ZrTi2Cu in Immm; r2SCAN; μ_0M_s 0.29 T; Fermi-level spin polarization 3 %
Ti12NiIn3 in P4/mmm; r2SCAN; μ_0M_s 0.68 T; Fermi-level spin polarization 48 %
Pu2HCl8 in P-1; r²SCAN+rVV10; μ_0M_s 0.38 T
MoO2 in P-421m; r2SCAN; μ_0M_s 0.013 T; Fermi-level spin polarization 13 %
Rb4U3S10 in Cmmm; r²SCAN+rVV10; μ_0M_s 0.023 T
LaTiOSe2 in C2/m; r2SCAN; μ_0M_s 0.059 T
CuPd3O6 in P1; r²SCAN+U; μ_0M_s 0.10 T